DFT results

| Formula | Symmetry | Case | Method | Remark | Result |
|---|---|---|---|---|---|
| cubic indium oxide | - | Re_In, on the 24d site with 6 O neighbours at a mean 2.19 Å | r2SCAN with HSE06 band edges | a lower state may be missing; spin-orbit coupling matters here, and is left out; less sure for a partly filled d or f shell; the host's gap may be too narrow | (+2/+3) level relative to the valence band maximum 1.51 eV; (+2/+3) level's depth below the conduction band minimum 1.09 eV |
| aqueous [Ru(C6H5N3)(H2O)5]²⁺ | - | octahedral, singlet, ligand bound by 1 ring N, protonated at ring N; ligand, in any protonation state: benzotriazole | B3LYP-D4/C-PCM with 12 explicit outer waters | - | average distance from ruthenium to the nitrogen donor in the ligand's ring 2.012 Å; mean ruthenium–oxygen distance for inner-sphere water ligands 2.154 Å; H-bond count with outer waters (solute as donor) 10; number of hydrogen bonds accepted from outer-sphere water molecules 4 |
| beta-silicon nitride | #176 | Fe_i, net spin 3 μB at charge -1 and 2 μB at charge -2, in a metastable form at charge -2 | DFT-HSE06 | such values missed their lab check | relaxation energy in charge state -1, from the equilibrium geometry of charge state -2 0.91 eV; Huang–Rhys factor for lattice relaxation after the charge-state change -2 → -1, evaluated in charge state -1 25; effective harmonic phonon energy of the q = -1 potential energy curve in the -1/-2 configuration coordinate diagram 30 meV; relaxation energy in charge state -2, from the equilibrium geometry of charge state -1 0.66 eV; Huang–Rhys factor for lattice relaxation after the charge-state change -1 → -2, evaluated in charge state -2 17; effective harmonic phonon energy of the q = -2 potential energy curve in the -1/-2 configuration coordinate diagram 29 meV |
| Ga-Zn-O in the amorphous phase (Ga:Zn at. ratio 5:1) | - | Ga atom (neighbours O at 1.84, 1.86, 1.87 and 1.89 Å; nearest metal Ga at 3.00 Å; 4.53 Å from the defect) at an O vacancy holding one H (charge 0; as H on metal; the missing O was bonded to 3 Ga; nearest metals Ga at 1.7 Å, Ga at 2.2 Å, Ga at 2.4 Å, Ga at 3.1 Å and Zn at 3.5 Å) | HSE06 on r2SCAN geometries | a learned potential made the glass; this form is never the stable one in HSE06 | atomic s spin population ρs in the PAW sphere 0.004 electrons; p-electron spin moment of the atom within its PAW sphere 0.004 electrons; d-projected spin population within the atomic PAW sphere 0.001 electrons |
| 8-formula-unit perovskite SrHfO3 cell containing 2 H in interstitial positions and 1 vacant Sr site | - | lowest arrangement found, stress-free, space group Pm, pseudocubic axes a ≤ b ≤ c | DFT (LDA) | the same calculation in r2SCAN+rVV10 missed its lab check | ω_soft (E ∥ a) 83 cm^-1; soft-mode frequency along the b axis 179 cm^-1; frequency of the soft mode polarized along c 222 cm^-1; fraction of the a-axis ionic permittivity due to the soft mode 0.15; soft-mode fraction of the ionic dielectric constant along b 0.18; soft-mode fraction of the ionic dielectric tensor component ε_ion,cc 0.13 |
| regular O site near the interface between amorphous InGaZnO4 and amorphous Al2O3 on top of it | - | 3.9 Å into the amorphous InGaZnO4 from interface 2, total charge +1, reaction: O-H → H on another O, sought towards the channel's middle | DFT-HSE06 | one path at one site in one model; may include a change elsewhere in the stack; the products have a lower arrangement; not checked against measurements | reverse activation energy 0.74 eV |
| the gas-phase oxidative addition PtCl2(CO) + H2O → PtH(OH)Cl2(CO) | - | - | PW6B95-D3(BJ)//ωB97X-D3(BJ) | the same calculation in ωB97M-V missed its lab check on activation energies | H(TS) − H(separated reactants) at 298 K on the singlet (S = 0) surface 89.2 kJ/mol |
| freestanding MoS2 monolayer with adsorbed GeCl4 | - | coverage 0.72 per nm², intact | r2SCAN+rVV10 | - | sum of the net atomic Bader charges over the adsorbate 0.00 e; vacuum energy level shift on adsorption -0.04 eV |
| ZrN | Fm-3m | Cl trapped at a vacancy of N, Cl next to 6 Zr and 12 N, including the vacancy's formation, Cl taken from HCl with release of H2, removed N referred to the pure element | DFT-r2SCAN | not checked against measurements | heat of solution without zero-point correction 5.26 eV; dissolution energy including zero-point vibrational energy 5.28 eV |
| isolated Au adatom on clean β-Mo2N(001) | - | - | RPBE | the same calculation in r2SCAN+rVV10 missed its lab check on metal adatoms | adsorption energy relative to the free atom (negative = bound) -2.907 eV |
| Y-doped polar orthorhombic ZrO2 (Pca2₁) with Y on 12.5% of cation sites and charge-compensating vacancies on 3.12% of O sites | - | (111) film at +2% biaxial strain, one quasi-random Zr28Y4O62 cell, single domain, axis 1 the long one and 3 along the polarization as counted from fluorite | DFT-PBEsol | not checked against measurements; the polar phase is strongly distorted; a more distorted form of the stress-free polar phase is lower | elastic constant C11 269 GPa; elastic constant C22 332 GPa; elastic constant C33 346 GPa; elastic constant C23 112 GPa; elastic constant C13 84 GPa; elastic constant C12 103 GPa |
| amorphous InGaZnO4 | - | Ga atom (bonded to 4 O; 3.49 Å from the defect) at an O vacancy (charge 0; the missing O was bonded to 1 In and 3 Zn; nearest metals In at 1.6 Å, Zn at 1.8 Å, Zn at 2.2 Å, Zn at 2.6 Å and In at 3.2 Å) | DFT-r2SCAN | not checked against measurements; a learned potential made the glass; with the core hole its sign may differ | ΔEB(Ga 1s, initial state) with respect to the pristine-film Ga average -0.32 eV; initial-state Ga 1s core-level binding energy shift relative to the same atom in the defect-free structure 0.10 eV |
| Ruddlesden-Popper form of Ba4Zr3O10 | - | stress-free, space group I4/mmm | r2SCAN+rVV10 | not checked against measurements | ECN of Zr 6; maximum zirconium offset with respect to its site in the ideal structure 0.05 Å; maximum oxygen offset with respect to its site in the ideal structure 0.05 Å |
| product complex of the gas-phase protolysis Pt(MeCp)(CH3)3 + HI → Pt(CH3)3I + MeCpH | - | singlet; MeCpH: 1-methylcyclopentadiene | r2SCAN-D4//ωB97X-D3(BJ) | not checked against measurements | H − H(separated reactants) at 298 K -64.8 kJ/mol |
| cubic Y2O3 | Ia-3 | vacancy of O, net spin 0 μB at charge +2 and 1 μB at charge +1 | HSE06 + one-dimensional multiphonon theory | other routes probably dominate; such values missed their lab check badly, and real capture can be far faster | σn (direct multiphonon, 300 K, q = +2) 1.1e-18 cm²; σn (direct multiphonon, 150 K, q = +2) 1.3e-19 cm²; σn (direct multiphonon, 450 K, q = +2) 9.5e-18 cm²; direct multiphonon electron capture coefficient at 300 K for the defect in charge state +2 1.7e-11 cm³/s; Eσ for electron capture near 300 K, initial charge state q = +2 0.12 eV |
| oxygen vacancy in an O-rich W(110)/a-SiO2/W(110) stack (1.8 additional O per nm²) | - | 3.8 Å from the electrode's outer plane at interface 2, in the amorphous SiO2, at a site bonded to 2 Si, 8.8×10¹³ per cm² | DFT-r2SCAN | one site in one model | number of electrons transferred from the defect to the electrode (Bader) 0.03; minimum Si-Si distance across the vacant site 2.51 Å |